{"formula": "second intermediate in the aqueous cleavage of the In-O bond of In(OH)2(H2O)-OIn(OH)2(H2O) (a cluster model of In2O3) by acetic acid", "case": "3 further explicit waters, etchant at 1 mol/L, a path on which the metal first binds the new group; at this point: with the bond whole and a new group other than water on the metal", "xc": "B3LYP-D4/C-PCM", "internuclear distance of the scissile In–O bond to the leaving group [Å]": 2.140}
{"formula": "third transition state in the aqueous cleavage of the In-O bond of In(OH)2(H2O)-OIn(OH)2(H2O) (a cluster model of In2O3) by oxalic acid", "case": "3 further explicit waters, etchant at 1 mol/L, a path on which the metal first binds the new group; at this point: In-O breaks", "xc": "B3LYP-D4/C-PCM", "internuclear distance of the scissile In–O bond to the leaving group [Å]": 2.914, "imaginary frequency magnitude [cm⁻¹]": 66}
{"formula": "first transition state in the aqueous cleavage of the In-O bond of In(OH)2(H2O)-OSi(OH)3 (a cluster model of a silicate of In) by HF2⁻", "case": "3 further explicit waters, etchant at 1 mol/L, a path on which the metal first binds the new group; at this point: In-F forms", "xc": "B3LYP-D4/C-PCM", "internuclear distance of the scissile In–O bond to the leaving group [Å]": 2.091, "imaginary frequency magnitude [cm⁻¹]": 96, "forming In–F bond distance [Å]": 2.639, "∠(forming bond, bond to LG) [deg]": 82}